First-principles data

HSE06 gives Mg on Zn's site next to Sn on Zn's site in wurtzite ZnO in P63mc (charge +1, spin 1/2, about Cs symmetry, nucleus: Mg with 4 O at 1.94 to 2.02 Å, part of the defect, 3.3 Å from the atom with the most spin) (remark: probably depends on the cell's size; the isotropic part lacks core polarization) a principal ²⁵Mg hyperfine value (smallest in size) of -2.80 MHz, a principal ²⁵Mg hyperfine value (middle in size) of -2.85 MHz and a principal ²⁵Mg hyperfine value (largest in size) of -3.10 MHz.
HSE06 predicts that Mg on Ga's site next to a vacancy of P in zinc-blende GaP in F-43m (charge -1, spin 1/2, about Cs symmetry, nucleus: Mg with 3 P at 2.52 to 2.55 Å, part of the defect, 3.28 Å from the atom with the most spin) (remark: the isotropic part lacks core polarization) has a principal ²⁵Mg hyperfine value (smallest in size) of 0.90 MHz, a principal ²⁵Mg hyperfine value (middle in size) of 2.36 MHz and a principal ²⁵Mg hyperfine value (largest in size) of 2.50 MHz.
HSE06 predicts that B_Si–Mg_Si in β-trisilicon tetranitride in No. 176 (charge -2, spin 1/2, about Cs symmetry, nucleus: Mg with 4 N at 1.93 to 2.00 Å, part of the defect, 2.0 Å from the atom with the most spin) (remark: the isotropic part lacks core polarization) has a principal ²⁵Mg hyperfine value (smallest in size) of 3.27 MHz, a principal ²⁵Mg hyperfine value (middle in size) of 3.59 MHz and a principal ²⁵Mg hyperfine value (largest in size) of 3.83 MHz.
HSE06 gives Mg_Al–N_O in alpha-aluminum(III) oxide (charge +3, spin 1/2, about C1 symmetry, nucleus: Mg with 5 O at 1.89 to 2.16 Å and 1 N at 2.11 Å, part of the defect, 2.11 Å from the atom with the most spin) (remark: the isotropic part lacks core polarization) a principal ²⁵Mg hyperfine value (smallest in size) of -0.53 MHz, a principal ²⁵Mg hyperfine value (middle in size) of 1.44 MHz and a principal ²⁵Mg hyperfine value (largest in size) of 1.55 MHz.
HSE06 gives N_O–Hᵢ in magnesium monoxide (charge +1, spin 1/2, about Cs symmetry, nucleus: Mg with 1 H at 1.94 Å, 5 O at 1.96 to 2.14 Å and 1 N at 2.29 Å, 2.29 Å from the atom with the most spin, mean of 2 alike) (remark: the isotropic part lacks core polarization) a principal ²⁵Mg hyperfine value (smallest in size) of 1.39 MHz, a principal ²⁵Mg hyperfine value (middle in size) of 3.27 MHz and a principal ²⁵Mg hyperfine value (largest in size) of 3.29 MHz.
HSE06 predicts that C_O–Mg_Ga in beta-gallium sesquioxide (charge +2, spin 1/2, on the O site with 3 Ga at a mean 1.91 Å and the Ga site with 6 O at a mean 2.00 Å, about C1 symmetry, nucleus: Mg with 5 O at 1.95 to 2.11 Å, part of the defect, 3.64 Å from the atom with the most spin) (remark: the isotropic part lacks core polarization) has a principal ²⁵Mg hyperfine value (smallest in size) of 0.10 MHz, a principal ²⁵Mg hyperfine value (middle in size) of 0.11 MHz and a principal ²⁵Mg hyperfine value (largest in size) of -0.30 MHz.
HSE06 gives Mg_Al–Y_Al in aluminium nitride (charge 0, spin 1/2, about Cs symmetry, nucleus: Mg with 4 N at 1.98 to 2.12 Å, part of the defect, 2.12 Å from the atom with the most spin) (remark: the isotropic part lacks core polarization) a principal ²⁵Mg hyperfine value (smallest in size) of 3.10 MHz, a principal ²⁵Mg hyperfine value (middle in size) of 4.64 MHz and a principal ²⁵Mg hyperfine value (largest in size) of 4.66 MHz.